Calculated properties

BaSrNI (P2/m) by r2SCAN+rVV10 => total magnetic moment per atom 0.0 Bohr magnetons per atom
NaICl6 (R-3) by r2SCAN+rVV10 => total magnetic moment per atom 0.0 Bohr magnetons per atom
Na2SrS2 (P-3m1) by r2SCAN+rVV10 => total magnetic moment per atom 0.0 Bohr magnetons per atom
NaNbSe2 (P63/mmc) by hybrid DFT (HSE06) => total magnetic moment per atom 0.0 Bohr magnetons per atom
michenerite (BiPdTe) by r2SCAN+rVV10 => total magnetic moment per atom 0.0 Bohr magnetons per atom
RhTe6Br3 (R-3c) by r2SCAN+D4 => total magnetic moment per atom 0.0 Bohr magnetons per atom
Sr3(SeO3)2Cl2 (C2) by DFT (r2SCAN) => total magnetic moment per atom 0.0 Bohr magnetons per atom
LiZr2GaAl4 (P4/mmm) by DFT (r2SCAN) => total magnetic moment per atom 0.0 Bohr magnetons per atom
GeBrCl (Pmn21) by optB88-vdW => total magnetic moment per atom 0.0 Bohr magnetons per atom
Li2HgCl4 (I-42m) by DFT (PBEsol) => total magnetic moment per atom 0.0 Bohr magnetons per atom
FrLaO2 (P63/mmc) by DFT (r2SCAN) => total magnetic moment per atom 0.0 Bohr magnetons per atom
Li11N2S2 (R-3m) by DFT (r2SCAN) => total magnetic moment per atom 0.0 Bohr magnetons per atom
BaB2C6 (Fmm2) by DFT (r2SCAN) => total magnetic moment per atom 0.0 Bohr magnetons per atom
Li2AgSn2 (I41/amd) by DFT (PBEsol) => total magnetic moment per atom 0.0 Bohr magnetons per atom
HfTi2InB2 (R3m) by DFT (PBE) => total magnetic moment per atom 0.0 Bohr magnetons per atom
CsSrAu4 (P6/mmm) by DFT (r2SCAN) => total magnetic moment per atom 0.0 Bohr magnetons per atom
Sr3MgPt2 (P21/m) by r2SCAN+rVV10 => total magnetic moment per atom 0.0 Bohr magnetons per atom
LiLaSn (P63mc) by DFT (r2SCAN) => total magnetic moment per atom 0.0 Bohr magnetons per atom
Sr4N2Te (C2/m) by DFT (r2SCAN) => total magnetic moment per atom 0.0 Bohr magnetons per atom
YBC (Pnnm) by DFT (r2SCAN) => total magnetic moment per atom 0.0 Bohr magnetons per atom
CaAu2O4 (I41/a) by DFT (r2SCAN) => total magnetic moment per atom 0.0 Bohr magnetons per atom
PuCl2 (P42/mnm) by r2SCAN+rVV10 => total magnetic moment per atom 2.0 Bohr magnetons per atom
Ba2Sn (Pnma) by DFT (r2SCAN) => total magnetic moment per atom 0.0 Bohr magnetons per atom
YSeCl (Pnma) by r2SCAN+D4 => total magnetic moment per atom 0.0 Bohr magnetons per atom